At the r2SCAN ΔSCF on r2SCAN+rVV10 geometries level, a Ru atom (in HO3Ru; bonded to 3 O, and to 2 Ge of the surface) of reacted RuO4 (split into GeHO3Ru (with GeH from the slab, on Ge) and O (on Ge)) on H-covered Ge(100)-p(2×1) with all dimers doubly occupied (one H per dimer Ge) (coverage 0.78 per nm²) (remark: its lab check passed, but had no case like this; its calibration, in a metal, may not carry over; other products may be lower; less sure, as electrons probably drifted into a level that the hole pulls down; less sure for a transition metal in a compound) shows a Ru 3d5/2 binding energy (referenced to the vacuum level of the adsorbate-free surface, calibrated to one measured line) of 286.90 eV.
According to r2SCAN+rVV10, polar Pca2₁ ZrO2 containing Er on 6.25% of cation sites together with compensating O-site vacancies on 1.56% of O sites ((001) film at -2% biaxial strain, one quasi-random Zr30Er2O63 cell, uniform polarization reversal with oxygen crossing the cation planes, through Pbcm) (remark: not checked against measurements) has a barrier height for polarization switching of 120.7 meV per formula unit, a ΔE(reversed − initial), same dopant site occupancy of 1.8 meV per formula unit and a spontaneous polarization P_s (half the switched charge along c) of 65.5 μC/cm².
At the r2SCAN level, an In atom (with a share of the trapped electrons; neighbours O at 2.17, 2.18, 2.23 and 2.28 Å; nearest metal In at 2.90 Å; 1.86 Å from the defect) at an O vacancy holding one H (charge -1; as H on metal; the missing O was bonded to 2 In and 1 Zn; nearest metals In at 1.8 Å, In at 1.9 Å, Zn at 2.2 Å, Ga at 2.8 Å and Ga at 3.0 Å) in a-InGaZnO4 (remark: not checked against measurements; a learned potential made the glass; the structure isn't a minimum in HSE06; it may ionize in a larger cell; metals trap two of the electrons, and in HSE06 such forms are almost never as stable as charge +1; without the cell's charged background, about 0.2 eV higher per unit of positive charge; with the core hole its sign may differ) shows an initial-state In 1s core-level shift (CLS) from the mean In binding energy in the defect-free film of 0.18 eV and a defect-induced initial-state shift in the In 1s binding energy of the same atom of 0.46 eV.
According to r2SCAN+rVV10//rev-vdW-DF2, the cobalt acetylacetonate complex Co(acac)3 adsorbed on Co(0001) (acac: acetylacetonate) (remark: the same calculation in rev-vdW-DF2 missed its lab check on binding energies; its magnetic state may differ from rev-vdW-DF2's) has a harmonic ΔG_ads at 200 °C, 10 Pa of -1.84 eV, a harmonic ΔG_ads at 300 °C, 10 Pa of -1.47 eV and a harmonic ΔG_ads at 400 °C, 10 Pa of -1.12 eV.